First-principles data

With r2SCAN+D3(BJ), we obtain for ZrVS2Se2 in P2/m a volume per atom of 21.4 Å³/atom.
With r2SCAN, we obtain for neutral antisite bismuth on the phosphorus sublattice in Sc₄PAsBi₂ in No. 10 (32-atom supercell) an average outward displacement of the defect's nearest neighbors of 0.182 Å and a largest host-atom relaxation distance of 0.195 Å.
With HSEsol, we obtain for the (101) surface of CaNi₄Sn₂ intermetallic in No. 140 (5.4 Å thick) (remark: doubtful: it includes the strain energy of another functional's geometry) a γ_surf of 1.48 J m⁻².
With PBEsol, we obtain for the (100) surface of Mg2TaN3 in Cmc21 (15.2 Å film) a γ_surf of 1.27 J m⁻².